Simulation summary

## PtAg6 (R-3m)
DFT-r2SCAN results
unscreened Drude ħω_p: 6.94 eV
minimum unscreened plasma energy over polarizations: 6.87 eV
localized surface plasmon resonance quality factor −ε1/ε2 at 633 nm: 1.3
total solar absorptance of an opaque surface: 22 %
luminous transmittance of a 10 nm thick film: 39 %
width of the hyperbolic frequency range: 0.00 eV

## FeNbF6 (P-1)
r2SCAN+U results
average Bader volume per Fe atom: 9.6 Å³
average Bader volume per Nb atom: 10.4 Å³
average Bader volume per F atom: 15.5 Å³

## Ba2Co(PO4)2 (P21/c)
DFT-HSE06 results
calculated electronic band gap: 4.9 eV

## Mg14ZrMn (Amm2)
DFT-r2SCAN results
net magnetization: 0.0 Bohr magnetons per atom

## Cs2UOCl5 (I4mm)
r2SCAN+U results
electron mass m* in the basal (ab) plane: 8.4 m₀

## Mg4PtAu (R-3m)
DFT-r2SCAN results
real relative permittivity (n² − k²) at 633 nm: -19
imaginary relative permittivity (2nk) at 633 nm: 14

## KCr3S5 (C2/m)
DFT-r2SCAN results
electron effective mass: 2.70 m₀

## C14H8N6O2 (P21/c)
r2SCAN+rVV10 results
per-atom electron population of the occupied N(2p) states: 3.2
occupied N 2p band center relative to the valence band maximum: -3.92 eV

## Tl3Ho2ScS6 (C2/m)
DFT-HSE06 results
remark: 4f levels left out
calculated direct band gap: 2.38 eV
calculated band gap in the presence of spin-orbit coupling: 1.63 eV
calculated direct gap Eg,dir with spin-orbit coupling included: 2.19 eV

## BaBi2Mo4O16 (C2/c)
DFT-r2SCAN results
bulk modulus K: 45 GPa

## C12H14CoN4O6S2 (P21/c)
r2SCAN+rVV10 results
S quadrupolar coupling constant CQ (absolute value): 36.3 MHz
highest S NQR frequency: 18.2 MHz

## CsKUF6 (P312)
r2SCAN+U shifted to the HSE06 gap results
no(589 nm): 1.42
refractive index at 589 nm for light polarized along c: 1.40

## Pd9CuIn2 (P4/mmm)
DFT-r2SCAN results
abs. cross section per particle volume (small sphere in water, 400–700 nm): 19 μm²/μm³
abs. cross section per particle volume (small sphere in water, 700–1350 nm): 4.5 μm²/μm³

## SrCoAs2O7 (P21/c)
r2SCAN+U results
electron effective mass: 0.51 m₀

## CaAu2Al4Si (P4/nmm)
DFT-r2SCAN results
Al quadrupolar coupling constant CQ (absolute value): 4.16 MHz
highest Al NQR frequency: 1.23 MHz
electric field gradient (EFG) Vzz at silicon nuclei: -0.98 ×10²¹ V/m²
ηQ(Si): 0.00

## Ca5In2Sn (I4/mcm)
DFT-r2SCAN results
atomic volume: 32 Å³ per atom

## Mg6ZnIn2 (P-62m)
DFT-r2SCAN results
abs. cross section per particle volume (small sphere in water, 400–700 nm): 6.6 μm²/μm³
abs. cross section per particle volume (small sphere in water, 700–1350 nm): 2.0 μm²/μm³

## RbCuBr2F (P21/m)
r2SCAN+rVV10 results
calculated electronic band gap: 0.7 eV

## LaYIr2P2O2 (P4mm)
DFT-r2SCAN results
unscreened Drude ħω_p: 3.43 eV
minimum unscreened plasma energy over polarizations: 0.57 eV
first (lowest) plasmon energy: 16.57 eV
total solar absorptance of an opaque surface: 64 %
luminous transmittance of a 10 nm thick film: 48 %
width of the hyperbolic frequency range: 0.57 eV

## BaIn2CrF8 (P-1)
r2SCAN+U results
m*h (12° off [110]): 8.3 m₀
m*h (11° off [1−10]): 16 m₀

## Ba2Sb (Pnma)
r2SCAN+rVV10 results
atomic volume: 42 Å³ per atom

## CaAl2Cl8 (I41/acd)
r2SCAN+rVV10 results
bulk modulus K: 16 GPa

## BaAgAl2Sn (I4mm)
DFT-r2SCAN results
interband contribution to ε2 at 3 eV: 17
interband contribution to ε2 at 5 eV: 5.2

## denningite-type MnTe2O5
r2SCAN+U results
electron effective mass: 0.58 m₀

## C16H10FNOS (P-1)
r2SCAN+rVV10 results
electron effective mass: 3.30 m₀

## ordered Sr0.5Ca0.5MgSi (P-3m1)
DFT-r2SCAN results
unscreened Drude ħω_p: 1.64 eV
minimum unscreened plasma energy over polarizations: 1.54 eV
first (lowest) plasmon energy: 12.45 eV
interband absorption edge: 0.65 eV
total solar absorptance of an opaque surface: 54 %
luminous transmittance of a 10 nm thick film: 18 %

## CsYGe2Cl8 (P-1)
r2SCAN + SOC results
spin-splitting energy ΔE (VB): 0.00 meV
coefficient α of the SOC-induced valence-band spin splitting: 0.00 eV Å
conduction band spin-splitting energy: 0.00 meV
linear spin-splitting coefficient of the conduction band: 0.00 eV Å

## Ba3Y2F12 (P4/mbm)
DFT-r2SCAN results
mean Bader charge on barium atoms: 1.75 e
mean Bader charge on yttrium atoms: 2.37 e
mean Bader charge on fluorine atoms: -0.83 e

## CePd2Sn4 (Cmcm)
DFT-r2SCAN results
D(EF) with spin-orbit interaction: 0.42 per eV per atom

## Dy2Al3Ge4 (Cmce)
DFT-r2SCAN results
average Bader volume per Dy atom: 17.1 Å³
average Bader volume per Al atom: 9.3 Å³
average Bader volume per Ge atom: 27.4 Å³

## C5H8N4O3 (P21)
r2SCAN+rVV10 results
per-atom electron population of the occupied C(2p) states: 2.4
occupied C 2p band center relative to the valence band maximum: -5.45 eV
per-atom electron population of the occupied H(1s) states: 0.5
occupied H 1s band center relative to the valence band maximum: -7.23 eV
per-atom electron population of the occupied O(2p) states: 4.5
occupied O 2p band center relative to the valence band maximum: -4.18 eV

## LaPt2Cu (R-3m)
DFT-r2SCAN results
nearest-neighbour Pt–Cu distance: 2.60 angstrom
nearest-neighbour La–Pt distance: 3.11 angstrom
nearest-neighbour La–Cu distance: 3.18 angstrom